Computed values

Formula & Space group & Functional & ΔH_f [eV atom⁻¹] & measured \\
\hline
orthorhombic CsBiO2 & Pma2, no. 28 & r²SCAN+rVV10 & -1.4 & - \\
Zr2InN & P63/mmc & r2SCAN & -1.2 & - \\
monoclinic LiCuO2 & P2_1/c, no. 14 & r²SCAN+rVV10 & -1.3 & - \\
trigonal Sr2MgH6 & P-3m1, no. 164 & r2SCAN & -0.5 & - \\
monoclinic NbOI3 (niobium oxytriiodide) & C2, no. 5 & rev-vdW-DF2 & -1.1 & - \\
orthorhombic Na2Pt3Se4 & Fmmm, no. 69 & r²SCAN+rVV10 & -0.6 & - \\
orthorhombic MgB4 (magnesium tetraboride) & Pnma, no. 62 & r2SCAN & -0.2 & formation enthalpy = -25.1 kcal/mol (298 K, high-temperature equilibrium) \\
monoclinic Ba(SH)2 (barium hydrosulfide) & P2_1/m, no. 11 & r²SCAN+rVV10 & -1.1 & - \\
HfCoH3 & Cmcm & r2SCAN & -0.4 & - \\
AuGa8 & I4/mmm & r2SCAN & 0.1 & - \\
HfRuSi & P-62m & r2SCAN & -1.0 & - \\
Zr3Sn & I4/mmm & r2SCAN & -0.4 & - \\